Calculated properties

Sb2Te3, recoiling Te atom, tetradymite structure, bonded to 6 Sb, 140-atom cell at 0 K, at r2SCAN+rVV10's lattice, kicked along [0.09 0.91 -1 -0.23], 41° from pointing at a bonded neighbour, on a line that passes 0.9 Å from the Te atom 4.3 Å ahead, one trajectory after a recoil of 17.2 eV by r2SCAN molecular dynamics → number of vacant Sb sites left 0.00, number of vacant Te sites left 1, number of atoms left out of place (interstitial, shifted or on another element's site) 3, number of atoms that took a like atom's site 1, final distance of the struck atom from its site 3.9 Å